Computed values

short-circuited Ru(0001)/Hf₀.₅Zr₀.₅O₂(111)/Ru(0001) capacitor with a polar Pca2_1 film, 6 cation planes thick, ordered alloy, hcp Ru strained to fit the film, abrupt single-domain model, polarization counted from cubic fluorite, with Zn in place of all the outermost cations and 1 O removed for each outermost cation at its top interface, polarized toward the top interface / r2SCAN+rVV10 (remark: not checked against measurements) / fraction of the bulk out-of-plane polarization retained at the center of the film: 128 %
polar orthorhombic Hf₀.₅Zr₀.₅O₂(111) thin film (space group Pca2_1) with platinum (111) top and bottom electrodes shorted together, 10 cation planes thick, ordered alloy, fcc Pt strained to fit the film, abrupt single-domain model, polarization counted from cubic fluorite / r2SCAN+rVV10 (remark: not checked against measurements; an electrode reconstructed) / fraction of the bulk out-of-plane polarization retained at the center of the film: 100 %